Calculated properties

WC predicts that RhPt<sub>2</sub>Zn (I4/mmm) has a calculated band gap of 0.00 eV.
r2SCAN gives a neutral Ru vacancy in YRuIn5 (P4/mmm) (28-atom cell) a mean outward shift of the defect site's first shell of neighbours of -0.042 Å and a largest shift of a host atom of 0.043 Å.